DFT results

Formula; Symmetry; Functional; Remark; Alloy formation enthalpy from the P4/mmm parent compounds LaCr2Si2C and LaCr2Ge2C [meV per atom]
LaCr2SiGeC; No. 99; mBEEF; doubtful: it includes the strain energy of another functional's geometry; 3.182